Simulation summary

Within CCSD(T) (PySCF, jul-cc-pV(D+d)Z), the HF reaction at (HO)2Si in the fluorine-capped cyclic Si2O2 cluster is found to have an E_rxn of -1.654 eV.